Compound & System & Theory & Remark & Result \\
\hline
clean ruthenium (0001) surface & pentakis(dimethylamido)tantalum adsorbed on a full inhibitor layer of (dimethylamino)trimethylsilane (bound by SiMe3(NMe2) → SiC5H14N* + ½ H2; 1.9 per nm²), less one molecule per cell,, 1.57 nm² cell, gas at 10 Pa & transition-state theory on r²SCAN+rVV10 & not checked against measurements; with estimated vibrations & log10 of the equilibrium fractional coverage by the intact molecule, ignoring reactions (250 °C) -2.6 \\
β-Si3N4(0001) with 6.0 OH and 6.0 NH per nm², carrying the product of O-H* + Ru(EtCp)2 → O-Ru(EtCp)* + EtCpH & H2 adsorbed, 1.50 nm² cell, gas at 10 Pa & transition-state theory on rev-vdW-DF2//r²SCAN+rVV10 & not checked against measurements; includes a rearrangement of the surface; the slab has a lower form & log10 of the equilibrium fractional coverage by the intact molecule, ignoring reactions (250 °C) -6.9 \\
clean tungsten (110) surface & MoCl5 adsorbed on a full inhibitor layer of diethyl sulfide (bound by Et2S → C2H5S* + C2H5*; 2.7 per nm²), 1.48 nm² cell, gas at 10 Pa & transition-state theory on optB88-vdW//r²SCAN+rVV10 & not checked against measurements; the inhibitors move aside, over an unknown barrier; with estimated vibrations & log10 of the equilibrium fractional coverage by the intact molecule, ignoring reactions (400 °C) 0.0 \\
bare TiN(100) slab & MoO2Br2 adsorbed on a full inhibitor layer of acetic acid (bound by AcOH → C2H3O2* + ½ H2; 5.6 per nm²), 1.78 nm² cell, gas at 10 Pa & transition-state theory on optB88-vdW//r²SCAN+rVV10 & not checked against measurements; the adsorbed precursor is ionized, so this holds only at about one per cell; with estimated vibrations & log10 of the equilibrium fractional coverage by the intact molecule, ignoring reactions (400 °C) -7.7 \\